Computed values

Formula, System, Functional, Remark, Result
otherwise H-passivated C(111) diamond surface, "reaction H(g) + CH3* → CH4(g) (abstraction by a radical) at a surface C atom, with an H-terminated C neighbour, 0.88 nm² supercell", ωB97M-V//r2SCAN+rVV10, r2SCAN+rVV10 missed its lab check on barriers, "Ea from the adsorbed state 1.36 eV; transition state energy with respect to the isolated reactants 1.38 eV; energy barrier of the reverse surface reaction, from adsorbed products 2.48 eV"
Cl-terminated Ge(001)-(2×1), "reaction AsH3(g) + Cl* → AsH2* + HCl(g) (exchange with a surface group; the two bonds swap partners) at a surface Sn atom next to Ge, in-plane supercell area 2.56 nm²", rev-vdW-DF2//r2SCAN+rVV10, not checked against measurements, "Ea from the adsorbed state 0.72 eV; transition state energy with respect to the isolated reactants 0.56 eV; energy barrier of the reverse surface reaction, from adsorbed products 0.73 eV; energetic span of the reaction path, desorption included (largest rise from any state to a later one) 0.72 eV"
a-Si₃N₄ surface at coverages of 4.3 nm⁻² for NH₂ and 4.3 nm⁻² for NH, "etch step (*N)2(*NH)Si(NH2) + HF(g) → (*N)(*NH)SiF(NH2) + *NH (HF breaking the Si-N back bond (to *N)), at the silicon atom originally bound to nitrogen at 1.71, 1.71, 1.81 and 1.85 Å, with the 1.85 Å bond being cleaved, 1.16 nm² slab model", HSE06-D3(BJ)//r2SCAN+rVV10, "r2SCAN+rVV10 missed its lab check on barriers; a higher saddle may lie on the way; its edge-sharing tetrahedra may be unusually reactive; one patch of a glass that a learned potential made; one site of one small amorphous model; the surface is metastable, as it has a lower form", Ea (from the adsorbed state) 1.42 eV; barrier height relative to the separated reactants 0.53 eV; reverse activation energy 2.67 eV; overall energy barrier (largest rise from any state to a later one) 1.42 eV
bare bixbyite Y₂O₃(111) slab, "etch step *Y + *OH + HF(g) → *Y-F + H2O(g) (HF turning OH into H2O; once the site has reacted with 1 HF), A_cell = 1.94 nm²", HSE06-D3(BJ)//r2SCAN+rVV10, not checked against measurements; a higher saddle may lie on the way; the barrier may be largely the molecule's release from another site, "Ea (from the adsorbed state) 1.07 eV; barrier height relative to the separated reactants -0.13 eV; backward activation energy Ea,b (adsorbed products as reference) 1.24 eV"
amorphous TeO2, "reaction Te-O + NH3 → Te-NH2 + H-O of one molecule with one Te-O bond, at one 2.03 Å bond picked as typical, with the attacked Te bonded to 4 O, and the leaving O to 2 Te at an angle of 123° to the bond", rev-vdW-DF2 on r2SCAN+rVV10 geometries, "barely checked against measurements; a learned potential made the glass; other bonds change too; probably about 0.2 eV too low, to judge by coupled cluster on molecules; includes the molecule's move from another atom, where it may react more easily; the attacked bond doesn't fully break", Ea (from the molecule's lowest state next to the bond) 2.21 eV
2×1-reconstructed clean Si(001), "reaction PH2C(CH3)3(g) → PHC(CH3)3* + H* (dissociative adsorption) at facing atoms of two dimer rows (bare Si and bare Si), in-plane supercell area 2.36 nm²", HSE06-D3(BJ)//r2SCAN+rVV10, "r2SCAN+rVV10 missed its lab check on barriers; a state with two lone dangling bonds may have a lower, spin-polarized form", Ea from the adsorbed state 0.71 eV; transition state energy with respect to the isolated reactants -1.31 eV; reverse activation energy 1.00 eV
amorphous SiO2 with 4.1 OH per nm², "reaction O-H* + O-Zr(NEt2)3* → (O)2Zr(NEt2)2* + HNEt2 (later ligand exchange; following O-H* + Zr(NEt2)4 → O-Zr(NEt2)3* + HNEt2; the grafted Zr is bonded to one O of the surface), 1.45 nm² cell", HSE06-D3(BJ)//r2SCAN+rVV10 with a ωB97M-V cluster correction, r2SCAN+rVV10 missed its lab check on barriers; may be largely strain; one patch of a glass that a learned potential made, "energy barrier 0.20 eV; reverse energy barrier from the product state before desorption 0.85 eV; overall barrier for reaction and desorption, taken as the largest uphill energy difference from any earlier to any later state 0.50 eV"
clean (110) facet of In₀.₅Ga₀.₅As, "etch step *Ga + *AsH2 + HF(g) → *Ga-F + AsH3(g) (HF turning AsH2 into AsH3, with its F going to Ga; once the site has reacted with 2 HF), A_cell = 1.46 nm²", RPBE//r2SCAN+rVV10, not checked against measurements; a higher saddle may lie on the way; the alloy is an ordered stand-in; the saddle covers only a later part of the step, Ea (from the adsorbed state) 0.63 eV; barrier height relative to the separated reactants 0.30 eV
Ta₂O₅ (amorphous), "reaction Ta-O + HCl → Ta-Cl + H-O of one molecule with one Ta-O bond, reaction at the bond whose TS lies lowest of those examined", r2SCAN+rVV10, "barely checked against measurements; a learned potential made the glass; probably about 0.2 eV too low, to judge by coupled cluster on molecules; the search is unsure in glasses with a metal; the molecule may have easier ways to react; the attacked bond doesn't fully break; a higher saddle may lie on the way", Ea (from the molecule's lowest state next to the bond) 0.24 eV
H-covered InP(001)-2×2, "reaction Zn(CH3)2(g) + H* → ZnCH3* + CH4(g) (exchange with a surface group; the molecule's C atom bonds to the surface group's H atom, and the rest of the molecule stays on the surface) at a surface P atom, one H on each dimer, 1.39 nm² cell", ωB97M-V//r2SCAN+rVV10, not checked against measurements, "Ea from the adsorbed state 1.28 eV; transition state energy with respect to the isolated reactants 0.67 eV; energy barrier of the reverse surface reaction, from adsorbed products 1.93 eV; energetic span of the reaction path, desorption included (largest rise from any state to a later one) 1.28 eV"
uncovered Ru(0001) surface, "reaction CoCp2 → Co(C5H5)* + C5H5* (dissociative adsorption), in-plane supercell area 1.01 nm²", RPBE//r2SCAN+rVV10, r2SCAN+rVV10 missed its lab check on barriers; a lower path may exist; the saddle may be that of another motion, Ea from the adsorbed state 0.64 eV; transition state energy with respect to the isolated reactants 0.67 eV
a-AlOF, "ligand transfer F* + Si(CH3)3(NMe2) → NMe2* + SiF(CH3)3, which hands NMe2 to a top Al atom (originally bonded to 4 F and 2 O), 1.39 nm² slab cell", rev-vdW-DF2//r2SCAN+rVV10, r2SCAN+rVV10 missed its lab check on barriers; a lower path may exist; one site of one small amorphous model; the starting site has a lower form, "Ea from the adsorbed state 1.67 eV; TS energy relative to separated reactants 1.08 eV; transition-state energy relative to the adsorbed products 2.42 eV; effective barrier including desorption, defined as the largest rise from any state to a later state 1.67 eV"
clean GaP(110) slab, "etch step *Ga + *PH2 + HBr(g) → *Ga-Br + PH3(g) (HBr turning PH2 into PH3; once the site has reacted with 2 HBr), 1.25 nm² slab cell", RPBE//r2SCAN+rVV10, not checked against measurements; a higher saddle may lie on the way; the saddle covers only a later part of the step, Ea from the adsorbed state 0.71 eV; TS energy relative to separated reactants 0.81 eV
clean GaAs(001)-β2(2×4), "reaction H2O(g) → OH* + H* (dissociative adsorption; OH goes to the Ga atom and H to the As atom) at a threefold atom at the trench's edge and the dimer atom that it bears (bare Ga and bare As), 2.55 nm² cell", r2SCAN+rVV10, this method missed its lab check on barriers, Ea from the adsorbed state 1.27 eV; transition state energy with respect to the isolated reactants 0.39 eV; reverse activation energy 1.01 eV
bare InAs(110), "reaction H2O → OH* + H* (dissociative adsorption), 1.57 nm² cell", rev-vdW-DF2//r2SCAN+rVV10, r2SCAN+rVV10 missed its lab check on barriers, Ea from the adsorbed state 1.48 eV; transition state energy with respect to the isolated reactants 0.76 eV; reverse activation energy 0.46 eV
a-HfO₂ with an areal fluorine density of 6.7×10¹⁴ cm⁻², "etch step *HfF5 + HF(g) → *HfF5-F + H (on 1 O) (HF splitting its H-F bond), at a site where one Hf atom starts bonded to F at 1.89, F at 2.06, F at 2.09, F at 2.15, F at 2.16, O at 1.96 Å, 1.19 nm² cell", rev-vdW-DF2//r2SCAN+rVV10, "not checked against measurements; one patch of a glass that a learned potential made; one site of one small amorphous model; the surface is metastable, as it has a lower form", Ea from the adsorbed state 0.24 eV; TS energy relative to separated reactants -0.18 eV; reverse activation energy 0.25 eV
uncovered Al(111) surface, "reaction AlCl3 → AlCl2* + Cl* (dissociative adsorption), in-plane supercell area 1.10 nm²", RPBE//r2SCAN+rVV10, r2SCAN+rVV10 missed its lab check on barriers, Ea from the adsorbed state 0.35 eV; transition state energy with respect to the isolated reactants -0.07 eV; reverse activation energy 0.00 eV
hydrogen-covered GaN(0001̄), "reaction CH3(g) + H* → CH4(g) (abstraction by a radical) at a surface N atom, H-covered to 0.75 monolayer, 1.05 nm² periodic surface cell", HSE06-D3(BJ)//r2SCAN+rVV10, r2SCAN+rVV10 missed its lab check on barriers, "Ea from the adsorbed state 0.54 eV; transition state energy with respect to the isolated reactants 0.29 eV; energy barrier of the reverse surface reaction, from adsorbed products 0.41 eV"
LaF3(0001), "ligand transfer F* + AlCl2(CH3) → Cl* + AlFCl(CH3), which hands Cl to a top La atom (originally bonded to 9 F), 1.33 nm² cell", rev-vdW-DF2//r2SCAN+rVV10, r2SCAN+rVV10 missed its lab check on barriers; a higher saddle may lie on the way; a lower path may exist; other bonds change too, "Ea from the adsorbed state 0.86 eV; TS energy relative to separated reactants -1.05 eV; transition-state energy relative to the adsorbed products 1.36 eV; effective barrier including desorption, defined as the largest rise from any state to a later state 2.10 eV"
(100) surface of LiF, "ligand transfer F* + SiHCl(CH3)2 → Cl* + SiHF(CH3)2, which hands Cl to a top Li atom (originally bonded to 5 F), 1.18 nm² slab cell", HSE06-D3(BJ)//r2SCAN+rVV10, r2SCAN+rVV10 missed its lab check on barriers; the saddle covers only part of the step, Ea from the adsorbed state 0.94 eV; TS energy relative to separated reactants 0.36 eV; transition-state energy relative to the adsorbed products 0.12 eV
otherwise H-saturated Ge(001)(2×1), "reaction B2H6(g) → BH3* + BH3(g) (dissociative adsorption; one BH3 stays on the Ga atom) at the two atoms of one dimer (bare Ge and bare Ga), in-plane supercell area 2.56 nm²", RPBE//r2SCAN+rVV10, r2SCAN+rVV10 missed its lab check on barriers; the products lie above the transition state; the saddle covers only part of the step, "Ea from the adsorbed state 0.45 eV; transition state energy with respect to the isolated reactants 0.60 eV; energetic span of the reaction path, desorption included (largest rise from any state to a later one) 0.90 eV"
AlN (101̄0) facet with one Al–OH bond per top Al and one N–H bond per top N, "reaction O-H* + TiCl4 → O-TiCl3* + HCl (first ligand exchange), A_cell = 0.93 nm²", RPBE//r2SCAN+rVV10, r2SCAN+rVV10 missed its lab check on barriers; a higher saddle may lie on the way; other bonds change too, "largest minimum-to-saddle energy rise 0.72 eV; ETS relative to the separated reactants 0.74 eV; Ea,rev, largest minimum-to-saddle rise 0.51 eV"
hydrogen-passivated Ge(100)-2×1 surface with one hydrogen atom on each dimer atom, "etch step (*Ge)2(*GeH)Ge(NH2) + HF(g) → (*Ge)2GeF(NH2) + *GeH2 (HF breaking the Ge-Ge dimer bond), A_cell = 1.28 nm²", HSE06-D3(BJ)//r2SCAN+rVV10, r2SCAN+rVV10 missed its lab check on barriers; a higher saddle may lie on the way, Ea (from the adsorbed state) 1.61 eV; barrier height relative to the separated reactants 0.90 eV; reverse activation energy 1.37 eV
clean NiO(100) slab, "etch step SF6(g) → 2 F (each on 1 Ni) + SF4 (on 1 Ni), where the SF4 is held only through its F, with no bond from its S to the surface (SF6 breaking its S-F bond), 1.38 nm² slab cell", r2SCAN+rVV10, not checked against measurements; a barrierless path may exist; a spin crossing wasn't calculated; a structure isn't fully relaxed; no Hubbard U, Ea from the adsorbed state 0.55 eV; TS energy relative to separated reactants 0.19 eV; reverse activation energy 1.22 eV; overall barrier (largest rise from any state to a later one) 0.55 eV
"hydroxylated α-Al2O3(0001), with 5.1 terminal OH and 5.1 bridging OH per nm²", "reaction O-H* + SiH2Cl2 → O-SiH2Cl* + HCl (first ligand exchange), 1.37 nm² cell", r2SCAN+rVV10, this method missed its lab check on barriers; the saddle covers only part of the step, "activation barrier from the start of the path 0.22 eV; ETS relative to the separated reactants -0.28 eV; barrier for the reverse step from an intermediate 0.50 eV; overall barrier for reaction and desorption, taken as the largest uphill energy difference from any earlier to any later state 0.22 eV"
"fluorinated wurtzite ZnO(10-10), with 11.9 F per nm²", "ligand transfer F* + TaCl5 → Cl* + TaFCl4, which hands Cl to a top Zn atom (originally bonded to 4 F and 1 O), 1.34 nm² cell", ωB97M-V//r2SCAN+rVV10, "r2SCAN+rVV10 missed its lab check on barriers; a higher saddle may lie on the way; a lower path may exist; the surface is metastable, as it has a lower form", Ea from the adsorbed state 0.28 eV; TS energy relative to separated reactants -1.51 eV; transition-state energy relative to the adsorbed products 0.60 eV
SnF4(001), "ligand transfer F* + SiCl3(CH3) → Cl* + SiFCl2(CH3), which hands Cl to a top Sn atom (originally bonded to 6 F), 1.65 nm² cell", RPBE//r2SCAN+rVV10, r2SCAN+rVV10 missed its lab check on barriers, "Ea from the adsorbed state 1.11 eV; TS energy relative to separated reactants 1.56 eV; transition-state energy relative to the adsorbed products 1.98 eV; effective barrier including desorption, defined as the largest rise from any state to a later state 1.56 eV"
anatase TiO₂(001) ALD starting surface with 4.7 terminal hydroxyls (OH) per nm², "reaction O-Ti(NEtMe)3* + H2O → O-Ti(NEtMe)2(OH)* + HNEtMe (co-reactant's ligand exchange; following O-H* + Ti(NEtMe)4 → O-Ti(NEtMe)3* + HNEtMe; the grafted Ti is bonded to one O of the surface), in-plane supercell area 1.28 nm²", rev-vdW-DF2//r2SCAN+rVV10, r2SCAN+rVV10 missed its lab check on barriers; a barrierless path may exist; a higher saddle may lie on the way; the saddle covers only a later part of the step; the starting surface has a lower form, "activation barrier from the start of the path 0.01 eV; transition state energy with respect to the isolated reactants -0.72 eV; energetic span of the reaction path, desorption included (largest rise from any state to a later one) 0.38 eV"
bare MgO(100), "ligand transfer O* + TaF5 → O-TaF4* + F*, which hands F to a top Mg atom (originally bonded to 5 O), 1.41 nm² cell", ωB97M-V//r2SCAN+rVV10, not checked against measurements; a higher saddle may lie on the way; a lower path may exist; the saddle may be that of another motion, Ea from the adsorbed state 2.82 eV; TS energy relative to separated reactants -0.49 eV; reverse activation energy 0.11 eV
(011̄2) surface of InF₃, "ligand transfer F* + Al(C2H5)3 → C2H5* + AlF(C2H5)2, which hands C2H5 to a top In atom (originally bonded to 6 F), 1.17 nm² slab cell", r2SCAN+rVV10, this method missed its lab check on barriers; a lower path may exist; the saddle may be that of another motion, Ea from the adsorbed state 0.56 eV; TS energy relative to separated reactants -1.76 eV; transition-state energy relative to the adsorbed products 0.57 eV
As₂Se₃ (amorphous), "reaction As-Se + HCl → As-Cl + H-Se of one molecule with one As-Se bond, at one 2.4 Å bond picked as typical, with the attacked As bonded to 3 Se, and the leaving Se to 1 Se and 1 As at an angle of 97° to the bond", rev-vdW-DF2 on r2SCAN+rVV10 geometries, "barely checked against measurements; a learned potential made the glass; other bonds change too; probably about 0.2 eV too low, to judge by coupled cluster on molecules; the highest of 2 saddles", Ea (from the molecule's lowest state next to the bond) 1.09 eV
uncovered Pt(111) surface, "reaction NMe2* → NMe* + CH3* (ligand's decomposition on a metal; following HNMe2 → NMe2* + H), in-plane supercell area 1.07 nm²", RPBE//r2SCAN+rVV10, not checked against measurements; its electronic state is in doubt, activation barrier from the start of the path 1.77 eV; reverse activation energy 1.79 eV